Li₃Tl₂Br₅ (space group C2/m, No. 12), +0.5% equibiaxial strain in (001); DD-r2SCANH+SOC; calculated minimum direct band gap 5.047 eV
V₅Ga (space group Cmmm, No. 65); PET-MAD-S 1.6 (machine-learned potential) (remark: without LO-TO splitting); highest Γ-point phonon frequency 311 cm^-1